First-principles data

Task: estimate the PBEsol (partly with r²SCAN force constants) + T-matrix and Boltzmann transport result for a Sb dopant on an Al site (Sb_Al) in zinc-blende AlAs [#216] (q = +2, n_def = 1 × 10²⁰ cm⁻³, no scattering by free carriers) (remark: the same calculation in r2SCAN missed its lab check on dopants that give free carriers; the defect's scattering is probably a little low; from a small supercell, whose images affect the defect strongly).
Answer: κL (300 K, defect IFC perturbation only) 49.1 W/m·K

Task: estimate the PBEsol result for the band of the N-H stretch of hydrogen-bonded NH bonded to two Si (one mode per cell) at the reacting site after the step N-H* + SiMe3Cl → N-SiMe3* + HCl on β-Si3N4(0001) with 6.0 NH2 and 6.0 NH per nm² (1.5 nm² cell) (remark: not checked against measurements; the product may have lower forms; rough, from few k-points).
Answer: IR intensity per cell summed over both in-plane directions 1200 km/mol

Q: What does detailed balance with unit sticking on RPBE//rev-vdW-DF2 give for adsorbed acacH on Mo(111) (Hacac: acetylacetone (enol)) (remark: the same calculation in rev-vdW-DF2 missed its lab check on binding energies)?
A: The log10 of the thermal desorption rate constant k_des in s⁻¹ at 200 °C is 11.1, the log10 of the thermal desorption rate constant k_des in s⁻¹ at 300 °C is 12.5 and the log10 of the thermal desorption rate constant k_des in s⁻¹ at 400 °C is 13.5.

Task: estimate the HISS result for oxygen-vacancy–hydrogen complex near the interface of an amorphous Al₂O₃ film on amorphous InGaZn₄O₇ (z = 0.1 Å into amorphous Al₂O₃, with z = 0 at interface 1) (remark: one site in one model; a nearby site is lower; a lower state of another sort isn't counted; a lower structure may be missing; the passivant doesn't stay bonded at the defect; includes a wider rearrangement of the stack; not checked against measurements).
Answer: reaction energy for defect passivation using H₂ molecules as source or sink of atoms, Fermi level at the middle of the amorphous InGaZn₄O₇ band gap (exothermic negative) -1.03 eV